Computed values

When Nb2V4O9 (space group P3c1) is calculated with r²SCAN+U with independent particles and r²SCAN+U's gap, the spread of the absorption onset energy E_onset between polarisations is 0.05 eV, the ε∞ (IPA) is 10.82, the α(589 nm) is 37.97 per μm and the photovoltaic efficiency limit for an absorber thickness of 30 nm is 10.1 %. When Hg3MoO4 (space group C2/c) is calculated with r²SCAN+rVV10, the lowest zone-center optical phonon frequency is 36 1/cm and the highest zone-centre phonon wavenumber with the longitudinal-optical (LO) correction is 888 1/cm. We ran Boltzmann equation in r²SCAN on Lu4HfGe2O12 (space group C2/m) (temperature: 300) and found that its directionally averaged lattice contribution to the thermal conductivity at 300 K (DFT, r2SCAN) is 12.8 W m-1 K-1, its minimum over directions of the lattice thermal conductivity κl at 300 K from r2SCAN Boltzmann transport is 11.74 W m-1 K-1, its lattice thermal conductivity anisotropy ratio κ_max/κ_min at 300 K (BTE, r2SCAN) is 1.20, its average relative linewidth ⟨Γ/ω⟩ at 300 K from the r2SCAN phonon Boltzmann equation is 1.32 % and its ratio of coherence conductivity κc to total lattice thermal conductivity κL at 300 K (BTE with the r2SCAN functional) is 3.40 %. When B-type Tm2O3 is calculated with r2SCAN, the formation enthalpy is -3.96 eV/atom. Measurements on Tm2O3 (cubic, Ia-3) find a formation enthalpy of -1888 kJ/mol (298 K). We ran r²SCAN+U on Ba2NiTeO6(10-11) (space group P-3m1) and found that its valence band maximum below the vacuum level is 4.61 eV. When Ti3MoC4 (space group Pm-3m) is calculated with r2SCAN, the modulus of elasticity in shear is 214 GPa and the Young's modulus E is 515 GPa. We ran r2SCAN on the (001) surface of Mg7ZnO8 (space group P4/mmm) and found that its surface energy is 0.97 J m⁻². We ran HSE06 on K3Nb3O6(BO3)2 (space group P31m) and found that its calculated minimum vertical gap between the valence and conduction bands is 3.97 eV and its calculated band gap with SOC is 3.92 eV. We ran r²SCAN0 on Rb4Re2O9 (space group C2/c) (remark: without LO-TO splitting) and found that its highest Γ-point phonon frequency is 982 1/cm. When Ge3W4Se3S8 (space group P3) is calculated with r²SCAN+D4, the cell volume per atom is 22.3 A^3/atom. We ran TASK on chalcopyrite MgSiN2 (space group I-42d) and found that its calculated min. direct gap minus Eg (TASK mGGA) is 0.23 eV. When MgHf5TiNbCo7Sb8 (space group R3m) is calculated with r2SCAN, the density is 9.46 g/cm3, the crystal binding energy relative to isolated atoms is 4.87 eV/atom and the total density of states (TDOS) at EF is 0.075 per eV per atom. When Mg3SnN (space group Pm-3m) is calculated with r2SCAN, the bulk modulus B0 is 81 GPa. We ran r²SCAN+rVV10 on Cs6Rb2Pd (space group Fm-3m) and found that its formation enthalpy is 0.04 eV/atom. We ran r2SCAN on δ-WN(10-12) and found that its surface energy is 1.31 J m⁻². When CoNi3Be5 (space group Cmmm) is calculated with r2SCAN, the magnetic moment is 0.00 μ_B/atom.